HSE06 with spin–orbit coupling run on GaSb/In0.1875Al0.8125As0.5Sb0.5 (substrate: GaSb(001)) finished: electron barrier from GaSb into In0.1875Al0.8125As0.5Sb0.5 = 0.217 eV, hole barrier from GaSb into In0.1875Al0.8125As0.5Sb0.5 = 0.594 eV, theoretical Eg(GaSb) = 0.589 eV, theoretical Eg(In0.1875Al0.8125As0.5Sb0.5) = 1.40 eV
HSE06 with spin–orbit coupling run on InxGa1−xAs (x = 0.5625)/InxAl1−xAs (x = 0.5) (substrate: InP(001)) finished: electron barrier from In0.5625Ga0.4375As into In0.5Al0.5As = 0.534 eV, hole barrier from In0.5625Ga0.4375As into In0.5Al0.5As = 0.294 eV, theoretical Eg(In0.5625Ga0.4375As) = 0.601 eV, theoretical Eg(In0.5Al0.5As) = 1.43 eV